Calculated properties

| Formula | System | Theory | Remark | C_Q (e²qQ/h) of ¹¹⁵In [MHz] | η (EFG) |
|---|---|---|---|---|---|
| low-density a-InGaZnO₄ (ρ = 5.53 g/cm³) | In atom (bonded to 5 O; 3.93 Å from the defect) at an O vacancy holding one H (charge -1; as H on metal; the missing O was bonded to 3 In and 1 Ga; nearest metals Zn at 1.4 Å, In at 1.8 Å, In at 2.3 Å, Ga at 3.0 Å and Ga at 3.5 Å) | r2SCAN meta-GGA | such values missed their lab check, which had only other elements; a learned potential made the glass; metals trap two of the electrons, and in HSE06 such forms are almost never as stable as charge +1; includes a lasting rearrangement of the glass | 141 | 0.85 |